DFT results

Formula & Space group & Case & Theory & Remark & Result \\
\hline
NH$_{2}$-terminated α-cristobalite SiO$_{2}$(101) (4.9 NH$_{2}$/nm²) & - & inhibitor layer of butanethiol (bound by BuSH + NH2* → C4H9S* + NH3), slab cell with a surface area of 1.63 nm² & ωB97M-V//r2SCAN+rVV10 & r2SCAN+rVV10 missed its lab check on layers' densities and losses; the slab has a lower form; this layer may not form & ΔE per molecule added, θ = 0 → 0.6 nm⁻² -0.21 eV; ΔE per molecule added, θ = 0.6 → 1.2 nm⁻² -0.24 eV; ΔE per molecule added, θ = 1.2 → 1.8 nm⁻² -0.27 eV; ΔE per molecule added, θ = 1.8 → 2.5 nm⁻² -0.14 eV; ΔE per molecule added, θ = 2.5 → 3.1 nm⁻² -0.24 eV; ΔE per molecule added, θ = 3.1 → 3.7 nm⁻² -0.35 eV \\
TiSi & Pnma & hydrogen trapped by the silicon vacancy, H coordination: 3 Ti, incl. E$_{f}$(V_Si) vs. elemental Si, H source: H$_{2}$ gas & RPBE on rescaled r2SCAN geometries & not checked against measurements & E$_{sol}$ (no ZPE) 1.85 eV; heat of solution with the ZPE correction calculated in r2SCAN 1.90 eV \\
bromellite (BeO) & - & carbon at the beryllium position (C$_\text{Be}$) & DD-RSH-CAM & the host's gap may be too wide & ε(2-/3-) − E$_{v}$ 8.55 eV; E$_{c}$ − ε(2-/3-) 3.12 eV; ε(3-/4-) − E$_{v}$ 9.40 eV; E$_{c}$ − ε(3-/4-) 2.28 eV \\
Si-terminated MnP-type NiSi(001) with 7.8 O atoms per nm², deposited at random and annealed & - & averaged over 2 configurations, as-cleaved spacing of 0.59 Å between the top layer and the next (Ni) layer, 103 Å² surface cell & LAK + Boltzmann transport & the same calculation in r2SCAN missed its lab check on pure metals; the bare face reconstructs in this cell & surface diffuseness 1 − p (0 = fully specular) 0.605; resistivity increase due to surface scattering times film thickness, per surface, for thick films, averaged over the direction of current flow 10.86 μΩ cm nm; Δρ·d per surface, thick-film limit, I ∥ [010] 16.13 μΩ cm nm; Δρ·d per surface, thick-film limit, I ∥ [100] 5.65 μΩ cm nm \\
polar orthorhombic (Pca21) ZrO2 & - & (101) film at +1% biaxial strain, single domain, axis 1 the long one and 3 along the polarization as counted from fluorite & PBEsol & not checked against measurements & C11 342 GPa; C22 377 GPa; C33 363 GPa; C23 122 GPa; C13 103 GPa; C12 129 GPa \\
aqueous cleavage of the Si-O bond of Si(OH)2-O in the ring Si(OH)2O(SiH2O) (a cluster model of strained SiO2) by water (helped by H3PO4) & - & microsolvated by 3 extra waters, 1 mol/L etchant, associative route & LC-ωPBE-D3(BJ)/SMD//B3LYP-D4 & this method missed its lab check; the change with temperature is unreliable & log10 of the per-bond transition state theory rate in s⁻¹ at 80 °C in 1 M etchant 5.7; log10 of the per-bond transition state theory rate in s⁻¹ at 160 °C in 1 M etchant 5.1 \\
CH$_{3}$OH* + O* → CH$_{3}$O* + OH* step on the (10$\bar{1}$5) surface of Ru & - & - & harmonic transition-state theory on RPBE//rev-vdW-DF2 & the barrier may be too low, as DFT didn't follow the whole path & log10(k$_{f}$/s⁻¹) at 200 °C, per site at unit coverages 6.4; log10(k$_{f}$/s⁻¹) at 300 °C, per site at unit coverages 7.4; log10(k$_{f}$/s⁻¹) at 400 °C, per site at unit coverages 8.1; 300 °C reverse rate constant per site at unit coverages, log10(k/s⁻¹) 3.6 \\
gas-phase reaction RuO4 + Si(OH)(OSiH3)3 → RuO3(OSi(OSiH3)3)(OH) & - & second reactant: a molecular model of a lone silanol; surface modeled: silica & ωB97M-V//ωB97X-D3(BJ) & - & Eckart tunneling correction factor for the highest transition state at 100 °C 1.8; Eckart tunneling correction factor for the highest transition state at 200 °C 1.4; Eckart tunneling correction factor for the highest transition state at 300 °C 1.3; Eckart tunneling correction factor for the highest transition state at 400 °C 1.2 \\